{"compound": "Hf₄N₅", "space_group": "I4/m, tetragonal", "system": "phosphorus at the nitrogen position (4-fold site), site fraction 1/20", "method": "GGA-PBEsol", "substitutional energy [eV]": 2.38}
{"compound": "2H-niobium(IV) sulfide", "system": "lanthanum at the niobium position, site fraction 1/8", "method": "rVV10", "substitutional energy [eV]": 0.86}
{"compound": "4H-SnS2", "space_group": "P63mc", "system": "I substituting for S (site 2 of 2), 1 in 16", "method": "DFT-LDA", "remark": "doubtful: it includes the strain energy of another functional's geometry", "substitutional energy [eV]": 0.12}
{"compound": "zircon lutetium vanadate", "system": "tantalum at the lutetium position, site fraction 1/6", "method": "HSE", "substitutional energy [eV]": 3.65}